Simulation summary

According to LDA, Al replacing Sn in SnSi₂O₆ (#5) (1-in-4 replacement) (remark: doubtful) has a total spin moment per cell of 0.000 μ_B and a maximum local spin moment of 0.000 μ_B. According to vdW-DF-C09, Au substituting for Mg in MgCd3S2Se2 (P3m1) (1 in 4) (remark: doubtful: the moment doesn't fit the electron count, so bands are partly filled on this k-mesh) has a total spin moment per cell of 0.550 μ_B and a maximum local spin moment of 0.145 μ_B. At the optB88-vdW level, Cu substituting for Zn in CdZnO2 (Pmn21) (1 in 8) shows a total spin moment per cell of 1.074 μ_B and a maximum local spin moment of 0.567 μ_B. At the PBE+D3(BJ) level, B substituting for Ge (site 1 of 2) in Ge3Si3N8 (C2) (1 in 6) shows a total spin moment per cell of 1 μ_B and a maximum local spin moment of 0.117 μ_B. According to PBE, a neutral N vacancy (next to 1 Ge and 2 Si) in GeSi₅N₈ (#82) (28-atom supercell) has a total spin moment per cell of 0.999 μ_B and a maximum local spin moment of 0.161 μ_B. At the TPSS level, N replacing O in ReO3-type WO₃ (with 16.7% nitrogen) shows a total spin moment per cell of 1 μ_B and a maximum local spin moment of 0.603 μ_B. At the PBEsol level, As replacing Si (site 3 of 3) in Ge₃Si (#156) (1-in-9 replacement) (remark: doubtful) shows a total spin moment per cell of 0.000 μ_B and a maximum local spin moment of 0.000 μ_B. At the WC level, Cd replacing Na (9-fold site) in hexagonal Na₃Sb (1-in-18 replacement) (remark: doubtful) shows a total spin moment per cell of 0.000 μ_B and a maximum local spin moment of 0.000 μ_B. At the r2SCAN+D3(BJ) level, a neutral F interstitial in perovskite KZnF₃ (35-atom supercell) shows a total spin moment per cell of 1 μ_B and a maximum local spin moment of 0.079 μ_B. At the PBE level, a neutral Nb interstitial in LiAgTaNbO₆ (#5) (30-atom supercell) shows a total spin moment per cell of 1 μ_B and a maximum local spin moment of 0.441 μ_B. At the PBE level, a neutral Cu interstitial in NaCuO (I4/mmm) (36-atom cell) (remark: doubtful: the moment doesn't fit the electron count, so bands are partly filled on this k-mesh) shows a total spin moment per cell of 0.895 μ_B and a maximum local spin moment of 0.135 μ_B. According to PBE, a neutral S vacancy in MnS (#36) (32-atom supercell) has a total spin moment per cell of 0.000 μ_B and a maximum local spin moment of 3.997 μ_B. At the PW91 level, a neutral Zn vacancy in Mg2ZnO3 (Immm) (30-atom cell) shows a total spin moment per cell of 1.999 μ_B and a maximum local spin moment of 0.205 μ_B. At the PBE level, P replacing Te in wurtzite MgTe (#186) (doped with 5.56% phosphorus and biaxially strained by -0.75% in the (0001) plane) (remark: doubtful) shows a total spin moment per cell of 0.232 μ_B and a maximum local spin moment of 0.038 μ_B. At the LDA level, a neutral In vacancy (site 1 of 2) in ScInN₂ (#10) (24-atom supercell) shows a total spin moment per cell of 1.021 μ_B and a maximum local spin moment of 0.282 μ_B. At the PBEsol level, B substituting for Si (site 1 of 2) in HfZrSi2O8 (I-4m2) (1 in 6) shows a total spin moment per cell of 1 μ_B and a maximum local spin moment of 0.175 μ_B.